Calculated properties

Calculations on CoTi2 (I4/mmm) (uniaxial [110] strain of +1.2%) with HSE03 yield a magnetic moment per atom of 0.2 Bohr magnetons per atom.

With AM05, we obtain for WCr2PtC (P4/mmm) (-0.5% biaxial strain in the (001) plane) a magnetic moment per atom of 0.0 Bohr magnetons per atom.

With GGA-PBEsol, we obtain for Cu7VGe2 (I4/mmm) (in the unit cell of VPt7Ge2) a magnetic moment per atom of 0.3 Bohr magnetons per atom.

Calculations on Ba2CuFeO3S (P4/nmm) (-3.6% biaxial strain in the (100) plane, other dimensions held) with r²SCAN yield a magnetic moment per atom of 0.6 Bohr magnetons per atom.

With GGA-PBEsol, we obtain for Co7Ta2 (C2/m) (remark: doubtful: it relaxed to a cell whose proportions differ from the given one's by over 8%) a magnetic moment per atom of 0.7 Bohr magnetons per atom.

With r²SCAN, we obtain for HoLiO2 (R-3m) a magnetic moment per atom of 1.0 Bohr magnetons per atom.

With GGA-PBEsol, we obtain for DyPo (R-3m) (+2.4% (11-20) biaxial strain, out-of-plane dimension fixed) a magnetic moment per atom of 0.0 Bohr magnetons per atom.

With GGA-PBEsol, we obtain for CdCoMn2 (F-43m) (remark: not the ground state) a magnetic moment per atom of 1.8 Bohr magnetons per atom.

Calculations on Bi2Cr2Ra (I4/mmm) (external pressure of 0.5 GPa) with r²SCAN yield a magnetic moment per atom of 0.0 Bohr magnetons per atom.

With AM05, we obtain for Ni2Pt5 (I4/mmm) (uniaxial [110] strain of +1.5%) a magnetic moment per atom of 0.2 Bohr magnetons per atom.

With GGA-PBEsol, we obtain for UAsSb (P4/nmm) a magnetic moment per atom of 0.0 Bohr magnetons per atom.

Calculations on Bi4AuFe (P2/m) with GGA-PBEsol yield a magnetic moment per atom of 0.2 Bohr magnetons per atom.

With SOGGA11, we obtain for Al3CoTi2 (Cmmm) a magnetic moment per atom of 0.2 Bohr magnetons per atom.

With OFR2, we obtain for NiPtFe4 (P6/mmm) (+2% equibiaxial strain in (0001)) a magnetic moment per atom of 1.8 Bohr magnetons per atom.

With SCAN, we obtain for AlPtCoTi (F-43m) a magnetic moment per atom of 0.5 Bohr magnetons per atom.

With r²SCAN, we obtain for CoRu2W (R-3m) a magnetic moment per atom of 0.7 Bohr magnetons per atom.